Simulation summary

Q: What does r²SCAN give for Ge2SiN4 (I-42d) (-1.5% equibiaxial strain in (100))?
A: The cell volume per atom is 10.5 Å³/atom.